First-principles data

monoclinic B3 Ca4 O10 Y1 (Cm), absolute temperature 300 K
functional: DFT (r2SCAN)
percentage contribution of four-phonon processes to the scattering of heat-carrying phonons: 24
percentage of κ_lat carried by phonon coherences: 30

NaZnHSe (R-3m), at 300 K
functional: DFT (r2SCAN)
percentage contribution of four-phonon processes to the scattering of heat-carrying phonons: 11
percentage of κ_lat carried by phonon coherences: 7

monoclinic Na1 O8 S2 Y1 (P21/m), absolute temperature 300 K
functional: DFT (r2SCAN)
percentage contribution of four-phonon processes to the scattering of heat-carrying phonons: 11
percentage of κ_lat carried by phonon coherences: 15

rhombohedral C4 Ca1 Ni3 O12 (R32), absolute temperature 600 K
functional: r2SCAN+U
percentage contribution of four-phonon processes to the scattering of heat-carrying phonons: 37
percentage of κ_lat carried by phonon coherences: 41

MnH2P2O7 (C2/c), at 600 K
functional: r2SCAN+U
percentage contribution of four-phonon processes to the scattering of heat-carrying phonons: 16
percentage of κ_lat carried by phonon coherences: 35

trigonal C6 Cd2 N6 Os1 (P-31m), absolute temperature 300 K
functional: DFT (r2SCAN)
percentage contribution of four-phonon processes to the scattering of heat-carrying phonons: 15
percentage of κ_lat carried by phonon coherences: 8

monoclinic B12 Ca1 H12 (C2/c), absolute temperature 300 K
functional: DFT (r2SCAN)
percentage contribution of four-phonon processes to the scattering of heat-carrying phonons: 45
percentage of κ_lat carried by phonon coherences: 51

Cu2As2O7 (C2/c), at 300 K
functional: DFT (r2SCAN)
percentage contribution of four-phonon processes to the scattering of heat-carrying phonons: 17
percentage of κ_lat carried by phonon coherences: 23